Simulation summary

1. LaSeO3F [P-1]: PBEsol electron effective mass m* 2.73 m_0
2. ThBa2S6 (100) surface [P42/nmc], 10.9 Å thin film: r²SCAN surface energy σ 0.5 J m⁻²